First-principles data

Compound; System; Method; Remark; ΔE of ligand uptake [eV]
rutile-structured SnO2(110) after surface fluorination to 9.3 F/nm²; reaction Sn* + THF(g) → Sn(THF)* at a top Sn atom (originally bonded to 5 O and 1 F), 1.29 nm² surface cell; HSE06-D3(BJ)//r2SCAN+rVV10; "not checked against measurements; a state may be metastable; sensitive to the slab's thickness"; 0.94
fluorinated (-111) facet of m-ZrO2 carrying 18.0 F per square nanometre; "reaction Zr* + F* + SiCl4(g) → ZrCl* + SiFCl3(g) at a top Zr atom (originally bonded to 6 F; already out on the surface, 6.4 Å from its lattice site), surface: rebuilt, cell area: 1.33 nm²"; RPBE//r2SCAN+rVV10; "not checked against measurements; the surface has many rebuilt forms, and lower ones may exist; the surface is metastable, as it has a lower form"; -0.14
amorphous SiO2 (1.4 free OH per nm²); reaction Si(CF3COO)2* + CF3COOH(g) → Si(CF3COO)3* + H* (on O) at a top Si atom (originally bonded to 4 O), 1.45 nm² surface cell; HSE06-D3(BJ)//r2SCAN+rVV10; "not checked against measurements; a state may be metastable; another Si also takes a fifth neighbour, which the equation doesn't show; one patch of a glass that a learned potential made; the site is in a strained three-membered ring; the surface is metastable, as it has a lower form"; -0.25
β-ZrF4(100) with one added ZrF4 unit; reaction Zr* + DME(g) → Zr(DME)* (DME = 1,2-dimethoxyethane) at the added Zr atom (originally bonded to 6 F), 1.54 nm² surface cell; RPBE//r2SCAN+rVV10; not checked against measurements; -0.34
HfF4(100) surface with one added formula unit of HfF4; reaction HfI2* + F* + HI(g) → HfI3* + HF(g) at the added Hf atom (originally bonded to 6 F), 1.52 nm² surface cell; HSE06-D3(BJ)//r2SCAN+rVV10; not checked against measurements; 0.25
alpha-PdCl2(110); reaction Pd* + Cl* + CF3COOH(g) → Pd(CF3COO)* + HCl(g) at a top Pd atom (originally bonded to 4 Cl), 1.55 nm² surface cell; RPBE//r2SCAN+rVV10; not checked against measurements; 0.59
amorphous-state HfF4; reaction Hf(NMe2)2* + F* + Ga(NMe2)3(g) → Hf(NMe2)3* + GaF(NMe2)2(g) at a top Hf atom (originally bonded to 6 F), 1.39 nm² surface cell; r2SCAN+rVV10; "not checked against measurements; a state may be metastable; one site of one small amorphous model"; 0.33
InF3 (01-12) surface; reaction In(CF3COO)* + F* + CF3COOH(g) → In(CF3COO)2* + HF(g) at a top In atom (originally bonded to 6 F), 1.17 nm² surface cell; HSE06-D3(BJ)//r2SCAN+rVV10; "not checked against measurements; a state may be metastable"; 0.09
α-AlF3(01-12) at the hexacoordinated surface site; reaction Al* + F* + C2H6(g) → Al(C2H5)* + HF(g) at a top Al atom (originally bonded to 6 F), 1.92 nm² surface cell; r2SCAN+rVV10; not checked against measurements; 2.20
five-coordinate site of GaF3(01-12); reaction Ga(Me2amd)2* + F* + H(Me2amd)(g) → Ga(Me2amd)3* + HF(g) (Me2amd = N,N'-dimethylacetamidinate) at a top Ga atom (originally bonded to 5 F), 2.01 nm² surface cell; r2SCAN+rVV10; "not checked against measurements; a state may be metastable"; 1.03
CuCl(110); reaction Cu* + en(g) → Cu(en)* (en = ethylenediamine) at a top Cu atom (originally bonded to 3 Cl), 1.60 nm² cell; RPBE//r2SCAN+rVV10; "not checked against measurements; the whole slab distorted, so it may not be the real surface"; -0.93
chlorinated monoclinic HfO2(-111), with 9.2 Cl per nm²; reaction Hf(SCH3)3* + Cl* + CH3SH(g) → Hf(SCH3)4* + HCl(g) at a top Hf atom (originally bonded to 4 O and 3 Cl), 1.31 nm² cell; ωB97M-V//r2SCAN+rVV10; "not checked against measurements; includes the strain of a crowded layer; may include a rearrangement of the surface"; 0.68
SnF4 (001) surface; reaction Sn(C2H5)* + F* + C2H6(g) → Sn(C2H5)2* + HF(g) at a top Sn atom (originally bonded to 6 F), 1.65 nm² surface cell; rev-vdW-DF2//r2SCAN+rVV10; "not checked against measurements; a state may be metastable"; 1.75
bare beta-Ga2O3(010); reaction Ga(SCH3)* + CH3SH(g) → Ga(SCH3)2* + H* (on O) at a top Ga atom (originally bonded to 3 O), 1.37 nm² surface cell; HSE06-D3(BJ)//r2SCAN+rVV10; "not checked against measurements; a state may be metastable; the surface is metastable, as it has a lower form"; -2.85